Within r²SCAN, CHf3Mg in Pm-3m, cubic (on the lattice of MgTi3C) is found to have a mean nearest-neighbor separation of 2.299 Å and a ⟨d⟩ from the Hf site to its 2 NNs of 2.123 Å.
Within vdW-DF3-opt1, tetragonal silicon(IV) sulfide (+0.8% biaxial strain in the (001) plane) is found to have a calculated band gap of 3.14 eV.
H6Na2Pd in Fm-3m, cubic (+1% uniaxial strain along [001]) was studied in r²SCAN, where its E_strain equals 0.126 meV per atom and its σ_uniaxial (tensile > 0) equals 0.384 GPa.
Within HSE, Al4As4InP in R3m, rhombohedral is found to have a calculated band gap of 1.52 eV.
Within PET-MAD-S 1.6 (machine-learned potential), CaClCs2I3 in Immm, orthorhombic is found to have a ΔE_f of -2.13 eV atom⁻¹.
Within PET-OMAD-S (machine-learned potential), ordered In0.8Ga0.2Sb in Imm2, orthorhombic is found to have a Debye temperature from elastic constants of 195.7 K.
LuO3Y in P2_1/m, monoclinic was studied in N12, where its mean clamped-ion dielectric constant equals 3.617 and its orientationally averaged refractive index in the long-wavelength limit equals 1.902.
Au2Cs3I in Immm, orthorhombic was studied in HSE, where its V/N equals 54.9 Å3/atom.
Within RPA@r²SCAN, cuprous aluminum tetrabromide in I-4, tetragonal is found to have a ΔE_f of -1.17 eV atom⁻¹.
Within GGA-PBEsol, Ba2CuZnGe2 in P-6m2 is found to have a Poisson's ratio (Hill) of 0.268, a longitudinal sound velocity v_l (polycrystalline) of 3.774 km/s, a v_t (polycrystal) of 2.123 km/s and a Debye temperature from elastic constants of 237.8 K.
Within HSE12s, AgHf3 in P4/mmm, tetragonal is found to have an incompressibility of 107 GPa.
Within GGA-PBEsol, AuV8 in I4/mmm, tetragonal is found to have a V/N of 13.4 Å3/atom.